formula	system	functional	remark	on-site IFC of Mn (softest axis) [eV/Å²]	Mn self-force constant in the principal direction of intermediate stiffness [eV/Å²]	on-site spring constant k_max of manganese in the direction of greatest stiffness [eV/Å²]
GaN (gallium nitride)	Mn_{Ga}, neutral, 4 unpaired electrons	HSE06	from a small supercell, whose images affect the defect strongly	9.5	15.7	17.2
4H-CSi	Mn_{Si}, 4H polytype, quasi-cubic (k) Si site, charge +1, 2 unpaired electrons	HSE06	from a small supercell, whose images affect the defect strongly	19.3	21.5	21.5